formula  case  method  minimum bond distance r_min(Cu–Cu) [angstrom]  largest bond length d(Cu–Cu) [angstrom]  distance from surface Cu to the bonded F atom of the adsorbate [angstrom]
pristine Cu(100)  surface Cu atom (bonded to 8 Cu, and to F of the adsorbate; 0.1 Å above the adsorbate-free surface's top heavy atom; one of 2 alike) beside adsorbed atomic F, coverage 0.99 per nm²  r²SCAN+rVV10  2.47  2.67  1.94